Simulation summary

We ran PET-OMat-S (machine-learned potential) on NiMnCuGeO6 (R3, rhombohedral) (remark: not the ground state) and found that its energy of mixing from CuNi2GeO6 and CuMn2GeO6 in the R3 structure is -59.59 meV/atom.